First-principles data

r2SCAN meta-GGA gives Cs₂SrCdSb₂ [P4̄m2, No. 115] a calculated VBM–CBM gap of 0.96 eV.
r2SCAN+D3(BJ) gives WMoS₂Se₂ [P3m1, No. 156] a ρ of 7.263 g cm⁻³, a mean nearest-neighbour distance of 2.447 Å, an a-axis length of 3.233 Å, a lattice constant c of 12.67 Å and a mean distance between the molybdenum site and the 6 closest atoms of 2.464 Å.
HLE17 predicts that Mg2AsN3 [Cmc21] (+3.38% shear strain between [100] and [001]) has a median photon energy hν for optical transitions of 8.582 eV.
HISS gives InCrFCl₂ [P4/mmm, No. 123] (spins parallel) a net magnetization of 0.80 μ_B/atom.
HSE06 hybrid DFT predicts that RbK₄CuBi₂ [R3̄m, No. 166] has an atomic volume of 39.0 A^3/atom.
r2SCAN+D3(BJ) predicts that β-oxygen (O) (-2% biaxial strain in the (0001) plane) has an electron effective mass m* of 2.71 m₀.
r2SCAN meta-GGA gives Cs₂InBiBr₆ [Fm3̄m, No. 225] (+2% biaxial strain in the (001) plane) an atomic volume of 42.6 A^3/atom.
DFT (PBEsol) gives Y₂FeO₄ [I4/mmm, No. 139] a formation energy from the elements of -2.71 eV atom⁻¹.